We ran DFT (r2SCAN) on orthorhombic Ti-Mo compound TiMo$_2$(010) surface [Fmmm] (9.1 Å thick) (remark: doubtful: it includes the strain energy of another functional's geometry) and found that its surface energy is 2.56 J/m².

We ran MACE-MPA-0 (machine-learned potential) on rhombohedral Au-Ag compound AuAg(10$\bar{1}$0) surface [R$\bar{3}$m] (5.9 Å thick) and found that its surface energy is 0.80 J/m².

We ran PET-OMat-S (machine-learned potential) on tetragonal Mn-Fe-Pt-Co compound MnFePtCo(110) surface [P4mm] (8.0 Å thick) and found that its surface energy is 1.95 J/m².

We ran DFT (PBE) on the (11$\bar{2}$0) face of rhombohedral CsBiF$_6$ (cesium bismuth fluoride) [R$\bar{3}$] (12.4 Å thick) and found that its surface energy is 0.07 J/m².

We ran PET-MAD-S 1.6 (machine-learned potential) on the (001) surface of C54 TiSi2 [Fddd] (10.6 Å film) and found that its surface energy is 1.95 J/m².

We ran DFT (PBEsol) on α-MoSi$_2$(100) surface [I4/mmm] (8.0 Å thick) and found that its surface energy is 2.94 J/m².

When B2 GaCo(110) surface [Pm$\bar{3}$m] (8.2 Å thick) is calculated with DFT (PBE), the surface energy is 1.41 J/m².

When the (010) face of monoclinic WMoSi$_4$ (tungsten molybdenum silicide) [P2$_1$/m] (6.8 Å thick) is calculated with DFT (PBE) (remark: doubtful: it includes the strain energy of another functional's geometry), the surface energy is 2.31 J/m².

When the (001) face of ferruccite (NaBF$_4$) [Cmcm] (3.5 Å thick) is calculated with DFT (PBE), the surface energy is 0.14 J/m².

When the (100) face of orthorhombic InGaP$_2$ (indium gallium phosphide) [Pmn2$_1$] (6.0 Å thick) is calculated with PET-OMAD-S (machine-learned potential), the surface energy is 0.70 J/m².

We ran SevenNet-l3i5 (machine-learned potential) on orthorhombic Au-Cu-Sn compound AuCuSn$_8$(010) surface [C222] (6.1 Å thick) and found that its surface energy is 0.20 J/m².

When tetragonal Cu-Au-Sn compound CuAuSn(001) surface [I4/mmm] (13.0 Å thick) is calculated with MACE-MPA-0 (machine-learned potential), the surface energy is 0.50 J/m².

We ran PET-OMat-S (machine-learned potential) on orthorhombic CGeSi$_4$(010) surface [Imm2] (7.2 Å thick) and found that its surface energy is 1.11 J/m².

When the (010) face of monoclinic ScCu$_3$In$_2$O$_6$ (scandium copper indium oxide) [C2/m] (4.9 Å thick) is calculated with SevenNet-0 (machine-learned potential), the surface energy is 0.78 J/m².

When the (100) face of monoclinic WCrSi$_4$ (tungsten chromium silicide) [C2/m] (15.3 Å thick) is calculated with rev-vdW-DF2 (remark: doubtful: it includes the strain energy of another functional's geometry), the surface energy is 2.60 J/m².

When the (100) face of orthorhombic Ga$_4$AlSb$_5$ (gallium aluminum antimonide) [Imm2] (4.3 Å thick) is calculated with DFT (PBEsol), the surface energy is 0.49 J/m².